Within r2SCAN+U+rVV10, Ti3La2Rb2O10 (0 0 1) in I4/mmm, tetragonal is found to have a γ_surf of 0.27 J m⁻².

BeHgO2 in I-4m2, tetragonal was studied in r2SCAN+rVV10, where its ρ equals 8.42 g/cm3, its E_compound − E_competing phases equals 269 meV atom⁻¹ and its atomization energy per atom equals 4.05 eV/atom.

Within r2SCAN+rVV10, Pd2Te3S in P6_3/mmc, hexagonal is found to have a ρ of 7.61 g/cm3, an E_compound − E_competing phases of 48 meV atom⁻¹, an atomization energy per atom of 3.55 eV/atom and a DOS(EF) of 0.59 per eV per atom.

Cu10CoSi in I4/mmm, tetragonal was studied in r2SCAN meta-GGA, where its elastic shear modulus equals 61 GPa and its Young's modulus (Y) equals 163 GPa.

Cd2SrAs2 in P6_3/mmc, hexagonal was studied in HSE06 with spin-orbit coupling, where its theoretical bandgap energy equals 0.43 eV.

IrRuTe4 (0 0 1) in P2_1/c, monoclinic was studied in r2SCAN+rVV10, where its γ_surf equals 0.89 J m⁻².

Within r2SCAN+rVV10, Sn7Sr9K8HCl38F in P1, triclinic is found to have a net magnetization of 0.00 μB/atom.

ZnCl2 in P-3m1 was studied in HSE06 hybrid DFT, where its theoretical bandgap energy equals 5.85 eV.

Within r2SCAN meta-GGA, Hf8Ga3Ge11BiTe in Amm2, orthorhombic is found to have a B0 of 111 GPa.

The (101) surface of NaPaO3 in Pnma was studied in r2SCAN meta-GGA, where its γ_surf equals 1.06 J m⁻².

Within HSE06 hybrid DFT, Ce(CO3)(OH)2 in P2_1, monoclinic is found to have a theoretical bandgap energy of 2.50 eV.

MoCuCa2O6 in P2_1/c, monoclinic was studied in r2SCAN+U, where its maximum local magnetic moment equals 0.67 μ_B, its volume magnetization μ0M equals 0.00 T and its energy of the lowest non-ferromagnetic order relative to the ferromagnetic state equals -8 meV per magnetic atom.

Within r2SCAN meta-GGA, V2Cr2In3KCl12 (1 1 1) in C2, monoclinic (remark: may be polar) is found to have a γ_surf of 0.31 J m⁻².

Within HSE06 hybrid DFT, SnBe11Se12 in P-31m, trigonal is found to have a ρ of 5.01 g/cm3 and an E_compound − E_competing phases of 589 meV atom⁻¹.

La3Al5O12 in Ia-3d was studied in HSE06 hybrid DFT, where its theoretical minimum direct energy gap equals 5.24 eV, its ρ equals 5.21 g/cm3 and its E_compound − E_competing phases equals 55 meV atom⁻¹.

CoLi5N3 in C2/m, monoclinic was studied in r2SCAN meta-GGA, where its ρ equals 2.78 g/cm3, its E_compound − E_competing phases equals -4 meV atom⁻¹ and its atomization energy per atom equals 3.41 eV/atom.

Within r2SCAN+rVV10, V4Ta2CsSb6 in C2/m, monoclinic is found to have an elastic shear modulus of 28 GPa and a Young's modulus (Y) of 68 GPa.

SnMgK2O4 (1 0 -1) in P2/c, monoclinic was studied in r2SCAN meta-GGA (remark: on (10−1), next to K and O), where its r2SCAN E_act for H2_ads dissociation equals 0.58 eV, its r²SCAN barrier height Eb for dissociative chemisorption of gaseous H2 equals 0.48 eV, its energy of dissociatively adsorbed H2 with adjacent fragments, using the r²SCAN functional equals 0.48 eV and its transition-state (TS) energy for H2 splitting at the r2SCAN level equals 0.48 eV.

Ba3PtTe2 in Fddd was studied in r2SCAN meta-GGA, where its B0 equals 33 GPa.

Within r2SCAN meta-GGA, Ni6OsZn in Fm-3m is found to have a B0 of 215 GPa.

Al5Ti3 (0 0 1) in C2/m, monoclinic was studied in the study of adsorption in HSE06 (starting from r2SCAN's structures), where its hydrogen adsorption energy calculated with the HSE06 hybrid functional equals -0.49 eV, its nitrogen adsorption energy calculated with the HSE06 hybrid functional equals -1.41 eV and its hydrogen adsorption energy minus nitrogen adsorption energy with the HSE06 hybrid functional equals 0.92 eV.

Within r2SCAN meta-GGA, Pd3Ga2Sn4 in P-3m1 is found to have a ρ of 8.22 g/cm3, an E_compound − E_competing phases of 52 meV atom⁻¹, an atomization energy per atom of 3.80 eV/atom and a DOS(EF) of 0.37 per eV per atom.

InKP2 (0 0 1) in P2_12_12_1, orthorhombic was studied in r2SCAN meta-GGA, where its γ_surf equals 0.23 J m⁻².

Within r2SCAN meta-GGA, Y(BF4)3 in Fm-3c is found to have a B0 of 36 GPa.

Within r2SCAN meta-GGA, CuZrSi in Pnma, orthorhombic is found to have an average vacancy-set energy of 2.13 eV.

In2YLiNa2S6 in C2/m, monoclinic was studied in r2SCAN meta-GGA, where its V/N equals 20.9 A^3/atom.

Al8La3C8 in P-3m1, trigonal was studied in r2SCAN meta-GGA, where its net magnetization equals 0.00 μB/atom.

Within HSE06 hybrid DFT, Si5C5H2 in Cmc2_1, orthorhombic is found to have a theoretical bandgap energy of 2.55 eV.

V_Ag^× in Bi2AgCuBa4 in P4/mmm, tetragonal was studied in r2SCAN+rVV10, where its total magnetic moment change ΔM upon vacancy formation equals 0.00 μ_B.

Within GW (G0W0 from r2SCAN), MgBe2N2 in P-3m1 (start: r²SCAN) is found to have a theoretical bandgap energy of 6.22 eV.

Within r2SCAN meta-GGA, Al5Ru8Ta3 (1 0 1) in I4/mmm, tetragonal is found to have a γ_surf of 2.95 J m⁻².

Within r2SCAN meta-GGA, HgLi2SiO4 in Pmn2_1, orthorhombic is found to have a B0 of 89 GPa.